## polycrystal of Ag + 0.15% Sn with 25 nm grains separated by Σ5(310) boundaries
PBE with saddles results
activation energy of silver at the annealed coverage: 0.333 eV
solute left in the grains: 0.136 at%
segregation energy: -0.175 eV

## Ag with 1% Ca, 200 nm grains and Σ5(100) twist boundaries
PBE with saddles results
activation energy of silver at the annealed coverage: 0.764 eV
segregation energy: -0.495 eV